[DFT-r2SCAN] Mn2WNb (space group Fm-3m, cubic): ρ_calc = 11.74 g/cm³, average nearest-neighbor distance = 2.609 Å, cell length a = 6.024 Å, average Mn-site bond length (8 nearest neighbors) = 2.609 Å
[DFT-r2SCAN] NiLaLiSi (space group F-43m, cubic): ρ_calc = 5.661 g/cm³, average nearest-neighbor distance = 2.809 Å, cell length a = 6.487 Å, average La-site bond length (8 nearest neighbors) = 2.809 Å
[DFT-PBEsol] GdBa2SbO6 (space group P4/mmm, tetragonal), P4/mmm ordering, 67% unlike pairs: ρ_calc = 7.059 g/cm³, average nearest-neighbor distance = 2.221 Å [experimental value: GdBa2SbO6 (Fm-3m): density 7.054 g/cm³]
[DFT-PBEsol] Hg2Ge2TeSe (space group P2_1/m, monoclinic): ρ_calc = 8.381 g/cm³, average nearest-neighbor distance = 2.717 Å, cell length a = 6.677 Å, length of lattice vector b = 5.801 Å, lattice parameter c = 8.089 Å, β angle of the conventional unit cell = 107.7 °
[DFT-r2SCAN] Al2In3N2Sb3 (space group R3m, rhombohedral): ρ_calc = 5.407 g/cm³, average nearest-neighbor distance = 2.355 Å, cell length a = 4.078 Å, lattice parameter c = 50.66 Å, average Sb-site bond length (4 nearest neighbors) = 2.668 Å
[DFT-r2SCAN] TiTa2Al2 (space group P4/mbm): ρ_calc = 9.189 g/cm³, average nearest-neighbor distance = 2.596 Å, cell length a = 6.969 Å, lattice parameter c = 3.451 Å, average Ta-site bond length (6 nearest neighbors) = 2.692 Å
[r2SCAN+D3(BJ)] BiRbH6 (space group Pmmm, orthorhombic), pressurized to 2.5 GPa: ρ_calc = 4.357 g/cm³, average nearest-neighbor distance = 1.331 Å, average Bi-site bond length (8 nearest neighbors) = 2.951 Å
[DFT-r2SCAN] HfCuMgO4 (space group Imma, orthorhombic): ρ_calc = 6.858 g/cm³, average nearest-neighbor distance = 2.021 Å, cell length a = 6.087 Å, length of lattice vector b = 6.348 Å, lattice parameter c = 8.279 Å, average Cu-site bond length (4 nearest neighbors) = 2.013 Å